DFT results

1. zincblende AsGa (F4̄3m), O–vacancy defect pair (O_As–v_Ga): r2SCAN lowest energy found at a separation of 4.7 Å relative to the nearest-neighbor pair (charge state -2) 1.14 eV
2. orthorhombic CdCsO₉P₃ (Pnma), missing Cs atom (v_Cs): r²SCAN with HSE06 band edges (remark: further charges may be stable) zero-phonon line (ZPL) for electron capture at q = 0 4.69 eV, lattice reorganization energy λ (e⁻ capture, initial q = 0) 1.53 eV, average vibrational quantum for electron capture by a centre of charge 0 79 meV, classical electron capture barrier ΔE_b (initial charge 0) 1.64 eV, luminescence band maximum for radiative capture of an electron by the defect with charge 0 3.16 eV, emission FWHM at 300 K for electron capture in charge state 0 0.86 eV
3. trigonal BaO₃Sr₂ (P3̄m1), native O interstitial (Oᵢ): r²SCAN with HSE06 band edges (remark: further charges may be stable) zero-phonon line for hole capture in charge state -2 2.24 eV, Franck-Condon shift d_FC for capture of a hole by a center of charge -2 1.17 eV, average vibrational quantum for hole capture by a center of charge -2 23 meV, lower bound on the Huang–Rhys factor S for hole capture in charge state -2 50.1, classical energy barrier for hole capture by multiphonon emission at charge -2 0.25 eV, photoluminescence peak energy for radiative recombination of a valence-band hole with the defect in charge state -2 1.08 eV
4. orthorhombic In₄IrLa (Cmcm), (112)-oriented surface, In-terminated, with Ir beneath: r2SCAN work function 3.95 eV
5. In2GeS4 (Pnma), S on Ge's site, in the growth that favours it most: r²SCAN with HSE06 band edges (remark: further charges may be stable) formation energy in the +2 charge state with the Fermi level at the valence band maximum 1.64 eV, formation energy in the +1 charge state with the Fermi level at the valence band maximum 2.27 eV, formation energy in the 0 charge state with the Fermi level at the valence band maximum 1.98 eV
6. orthorhombic GaSc₃Te₆ (Cmc2₁), antisite Ga on the Te sublattice (Ga_Te), site 4a at 0 0.46 0.8: DD-RSH-CAM (remark: further charges may be stable) (3+/+) CTL above the VBM 0.24 eV, (3+/+) CTL below the CBM 0.81 eV, (+/0) CTL above the VBM 0.89 eV, (+/0) CTL below the CBM 0.16 eV, (0/−) CTL above the VBM 0.94 eV, (0/−) CTL below the CBM 0.11 eV
7. TiMoC2 (R-3m), (0001) surface, ending in half a plane of Ti over C: r2SCAN work function 2.87 eV
8. orthorhombic MgO₅Te₂ (Pbcn), missing O atom (v_O), site 8d at 0.19 0.21 0.18: r²SCAN with HSE06 band edges (remark: further charges may be stable) (2+/0) CTL above the VBM 1.12 eV, (2+/0) CTL below the CBM 2.25 eV
9. orthorhombic PdSmSn (Pnma), (001)-oriented surface, PdSn-terminated, with Sm beneath: r2SCAN change in distance of the outermost Sn atoms from the slab midplane on relaxation 0.05 Å, change in distance of the outermost Pd atoms from the slab midplane on relaxation -0.31 Å
10. monoclinic IrNaNd₂O₆ (P2₁/c), (010)-oriented surface, O-terminated, with O beneath: r2SCAN γ_surf 1.35 J/m^2
11. triclinic MoO₆Zr₂ (P1̄), (201)-oriented surface, MoO6Zr2-terminated, with MoO6Zr2 beneath: r²SCAN+U magnetic moment within the atomic spheres of the uppermost Mo atoms 0.49 μ_B
12. β-N₄Si₃, B–P defect pair (B_Si–P_Si): HSE06 metastable (0/−) CTL above the VBM 5.03 eV, metastable (0/−) CTL below the CBM 0.75 eV, metastable (−/2−) CTL above the VBM 3.82 eV, metastable (−/2−) CTL below the CBM 1.95 eV, metastable (2−/3−) CTL above the VBM 5.63 eV, metastable (2−/3−) CTL below the CBM 0.14 eV
13. trigonal Mo₃S₂Se₄ (P3m1), missing S atom (v_S), site 1b at 1/3 2/3 0.27: DD-RSH-CAM (0/−) CTL above the VBM 0.60 eV, (0/−) CTL below the CBM 0.31 eV
14. hexagonal Os (P6₃/mmc), (101̄1)-oriented surface, Os-terminated, with Os beneath: r2SCAN half the trace of the surface stress tensor (tensile positive) 4.0 N/m
15. Ba3MgGeN4 (Pnna), (011) surface, ending in Ge over BaN, from the bulk band edges: HSE06 IP 3.63 eV
16. Lu2Ti4O11 (C2/c), interstitial Ti: HSE06 (4+/3+) CTL above the VBM 3.32 eV, (4+/3+) CTL below the CBM 1.49 eV, (3+/2+) CTL above the VBM 3.74 eV, (3+/2+) CTL below the CBM 1.07 eV, (2+/0) CTL above the VBM 4.24 eV, (2+/0) CTL below the CBM 0.56 eV